Computed values

Q: What does ωB97M-V//ωB97X-D3(BJ) give for the homogeneous gas-phase protolytic reaction between Si(OCH₃)₄ and N₂H₄ producing Si(NHNH₂)(OCH₃)₃ and CH₃OH (remark: this method missed its lab check on activation energies)?
A: The enthalpy barrier at 298 K with respect to the free reactants on the singlet potential energy surface is 103.7 kJ/mol.

Task: estimate the DD-r2SCAN result for Hg on Sn's site in rutile SnO2 [P42/mnm] (net spin 1 μB at charge -1 and 0 μB at charge -2) (remark: such values missed their lab check).
Answer: vertical emission energy for radiative electron capture at charge state -1 0.45 eV, vertical optical transition energy for electron ionization at q = -2 2.16 eV, vertical luminescence energy for valence-band hole capture, initial defect charge -2 1.83 eV and vertical photoionization energy for hole emission from charge state -1 3.54 eV

Q: What does r2SCAN give for Mg on Si's site in NbSi2 [P6222]?
A: The net Bader charge of magnesium is 1.55 e, the local magnetic moment on Mg is 0 μB, the relaxation volume ΔV_rel is 6.3 Å3, the nearest Mg–Si separation is 2.61 angstrom and the nearest Mg–Nb separation is 2.71 angstrom.

Task: estimate the TASK on r2SCAN+rVV10 geometries result for the short-circuited Pt/o-Hf₀.₅Zr₀.₅O₂/Pt heterostructure (polar Pca2_1 phase, all layers (111)-oriented) (6 cation planes thick, ordered alloy, fcc Pt strained to fit the film, abrupt single-domain model, polarization counted from cubic fluorite, with Nb in place of all the outermost cations and 1/2 O added for each outermost cation at its top interface, polarized away from the top interface) (remark: not checked against measurements; an electrode reconstructed).
Answer: normal component of the electric field within the film (negative if directed against the polarisation) 3.8 MV/cm

Q: What does harmonic transition-state theory on optB88-vdW//rev-vdW-DF2 give for the reaction MoO2I2* → MoOI2* + O* on Mo(110) precovered with 5.3 I per nm² (1.12 nm² cell) (remark: the same calculation in rev-vdW-DF2 missed its lab check on clean surfaces' barriers; the layer rearranges into a higher form than its reference, and a lower one may exist; the barrier may be too high, as the path starts above the reactants' lowest state; may be too fast, as any rise to the separated fragments isn't counted)?
A: The log10 of the forward rate coefficient in s⁻¹ at 200 °C is 1.4, the log10 of the forward rate coefficient in s⁻¹ at 300 °C is 3.4 and the log10 of the forward rate coefficient in s⁻¹ at 400 °C is 4.8.

Task: estimate the r2SCAN+rVV10 result for wurtzite GaN alloyed with Ca and Zr at 16.7% and 16.7% of the cation sites, respectively ((0001) film at -2% biaxial strain, one quasi-random Ga32Ca8Zr8N48 cell).
Answer: effective number of nearest neighbors of N 3.6 and mean bond length at N sites 1.984 angstrom

Q: What does r2SCAN give for a Ga atom (neighbours O at 1.82, 1.84, 1.84 and 1.85 Å; nearest metal Zn at 3.05 Å) in amorphous oxide of Ga and Zn in the atomic ratio 1:5 (defect-free, quenched sample 3) (remark: not checked against measurements; a learned potential made the glass)?
A: The Ga 1s binding energy shift without final-state effects, relative to the Ga average in the defect-free film is 0.17 eV.

Q: What does r2SCAN + one-dimensional multiphonon theory with HSE06 coupling give for a vacancy on the nitrogen sublattice next to aluminum-site zinc in AlN (net spin 1 μB at charge +1 and 0 μB at charge 0) (remark: depends on where the coupling is taken; such values missed their lab check badly, and real capture can be far faster)?
A: The hole trapping cross-section at 300 K, direct multiphonon mechanism, trap charge 0 before capture is 1.5e-15 cm².

Q: What does r2SCAN give for a single interstitial Ru atom in a-CaMgSi₂O₆ (charge +1, mean over cells' lowest sites) (remark: a learned potential made the glass)?
A: The Ru Bader charge is 0.66 e and the total spin moment M_tot is 2 μB.

Task: estimate the collision-limit rate theory on ωB97M-V//ωB97X-D3(BJ) result for the homogeneous gas-phase protolytic reaction between Sn(NH₂)Cl and NH₃ producing Sn(NH₂)₂ and HCl (remark: this method missed its lab check on rates; no saddle was found, and the real rate may be far lower).
Answer: log10 of an upper limit on the rate constant (cm³ molecule⁻¹ s⁻¹) at 100 °C in the high-pressure limit -23.7, log10 of an upper limit on the rate constant (cm³ molecule⁻¹ s⁻¹) at 200 °C in the high-pressure limit -20.7, log10 of an upper limit on the rate constant (cm³ molecule⁻¹ s⁻¹) at 300 °C in the high-pressure limit -18.6 and log10 of an upper limit on the rate constant (cm³ molecule⁻¹ s⁻¹) at 400 °C in the high-pressure limit -17.2

Task: estimate the optB88-vdW//rev-vdW-DF2 result for HCOOH* → COOH* + H* on Rh(211) already carrying 2.8 × 10¹⁴ CH₂CHCH₂/cm² (1.07 nm² cell) (remark: not checked against measurements).
Answer: reaction energy with each species adsorbed separately -0.56 eV

Task: estimate the TASK result for C on Si's site near the interface of nitrided SiO2 on 4H-SiC(11-20) (2.3 Å into the 4H-SiC from interface 1, at a site bonded to 3 C + 1 N) (remark: one site in one model; a metastable level in HSE06; the same calculation in HSE06 missed its lab check).
Answer: E_t − E_v (0/-1), 4H-SiC 2.85 eV

Q: What does DD-r2SCAN give for a vacancy on the germanium sublattice next to germanium-site phosphorus in zincblende Si₀.₅Ge₀.₅ [F4̄3m] (an ordered alloy, net spin 0 μB at charge +1 and 1 μB at charge 0, in a metastable form at charge 0) (remark: the same atoms are lower as another defect; such values missed their lab check)?
A: The vertical emission energy for radiative electron capture at charge state +1 is 0.83 eV and the vertical photoionization energy for hole emission from charge state +1 is 0.27 eV.

Q: What does PBEsol give for polar orthorhombic (Pca21) HfO₂ with Y on 3.12% of the cation sites and V on 3.12% of the cation sites (stress-free, one quasi-random Hf30YVO64 cell) (remark: not checked against measurements)?
A: The cell length a is 5.247 angstrom, the lattice constant b is 5.019 angstrom and the lattice constant c is 5.048 angstrom.

Task: estimate the HSE06 result for Zn on Hf's site near the interface of amorphous HfO2 on amorphous InGaZn4O7 (1.7 Å into the amorphous HfO2 from interface 1, at a site bonded to 7 O) (remark: one site in one model; this method missed its lab check).
Answer: a_iso (17O, atom with the most spin, q = -1) -49.3 MHz

Q: What does r2SCAN+rVV10//rev-vdW-DF2 give for the reaction Ti(CH3)2Cp2(g) + 12 H2(g) + 2 SiH4(g) → TiSi2(s) + 12 CH4(g) (remark: this method missed its lab check, putting depositions too far uphill)?
A: The E_elec(products) − E_elec(reactants) is -14.77 eV, the ΔG at 200 °C with each gas at 1 bar is -11.18 eV, the ΔG at 300 °C with each gas at 1 bar is -10.90 eV and the ΔG at 400 °C with each gas at 1 bar is -10.58 eV.